First-principles data

* CsTmZnSe3 in Cmcm, #63: r2SCAN+rVV10 electron effective mass along a 0.24 mₑ, c-axis electron effective mass 1.3 mₑ, effective mass of electrons along the crystallographic b axis 2.1 mₑ
* C12H22Cl2MgN10O6 in P-1, #2: r2SCAN+rVV10 effective mass of electrons along the crystallographic b axis 4.3 mₑ, effective mass of electrons at an angle of 4° to the normal of the (100) plane 20 mₑ, electron effective mass at 6° from the c axis 49 mₑ
* tetragonal BaTiO3: DFT-r2SCAN electron effective mass in the ab plane 0.49 mₑ, c-axis electron effective mass 13 mₑ [experimental value: electron mass 6.5 m_e (n-type)]
* Ag2InGaTe4 in I-4: r2SCAN+rVV10 electron effective mass in the ab plane 0.087 mₑ, c-axis electron effective mass 0.082 mₑ
* KAgSe in P4/nmm, #129: r2SCAN+rVV10 electron effective mass in the ab plane 0.19 mₑ, c-axis electron effective mass 0.22 mₑ
* ordered AgTe0.5S1.5 in Cc, #9: DFT-r2SCAN effective mass of electrons along the crystallographic b axis 0.52 mₑ, effective mass of electrons at an angle of 14° to the normal of the (100) plane 0.56 mₑ, electron effective mass at 14° from the c axis 1.1 mₑ
* Na2LiAlAs2 in Ibam, #72: DFT-r2SCAN c-axis electron effective mass 0.39 mₑ, electron effective mass along a 0.49 mₑ, effective mass of electrons along the crystallographic b axis 0.70 mₑ
* Cs2BeBr4 in Pnma: r2SCAN+rVV10 electron effective mass along a 0.35 mₑ, effective mass of electrons along the crystallographic b axis 0.36 mₑ, c-axis electron effective mass 0.36 mₑ
* BaCaHgSb2 in Cmc21: r2SCAN+rVV10 electron effective mass along a 0.15 mₑ, c-axis electron effective mass 0.44 mₑ, effective mass of electrons along the crystallographic b axis 0.85 mₑ
* RbMg2Cd2Sb3 in P-4m2: r2SCAN+rVV10 electron effective mass in the ab plane 0.18 mₑ, c-axis electron effective mass 7.1 mₑ
* RbZnInAs2 in C2/m, #12: r2SCAN+rVV10 effective mass of electrons along the crystallographic b axis 0.13 mₑ, effective mass of electrons at an angle of 10° to the normal of the (100) plane 0.28 mₑ, electron effective mass at 10° from the c axis 0.57 mₑ
* Sr2PdO3 in Immm, #71: DFT-r2SCAN effective mass of electrons along the crystallographic b axis 0.18 mₑ, electron effective mass along a 6.2 mₑ, c-axis electron effective mass 13 mₑ